- (101)-oriented α-cristobalite SiO2 with 4.9 single surface silanol groups per square nanometer, etch step (*O)SiF3 + NH3(g) → *OH + SiF3(NH2)(g) (NH3 breaking the last Si-O back bond; once the site has reacted with 2 HF), periodic slab with a lateral area of 1.63 nm²: r2SCAN+rVV10 pre-reaction highest occupied energy level of the slab with respect to vacuum -8.26 eV, E_LUMO − E_vac of the slab before reaction -1.62 eV, dipole change Δμ per cell along the outward surface normal (TS minus starting surface) 0.46 e Å
- (NH2 + H)/Si(100)-(2×1) (one pair on each dimer, every NH2 on the same side of the row), etch step (*Si)2(*SiH)Si(NH2) + HF(g) + HF(g) → (*Si)2(*SiH)SiF + HF(g) + NH3(g) (HF replacing NH2, with a second HF as the proton's relay), periodic slab with a lateral area of 1.18 nm²: r2SCAN+rVV10 (remark: its k-points omit Γ, so the gap may be too wide) pre-reaction highest occupied energy level of the slab with respect to vacuum -4.54 eV, E_LUMO − E_vac of the slab before reaction -3.02 eV, highest occupied eigenvalue of the reacted slab, referenced to the vacuum level, with no gas-phase products present -4.74 eV, lowest unoccupied energy level of the slab relative to vacuum after the reaction step and removal of any gaseous product -3.20 eV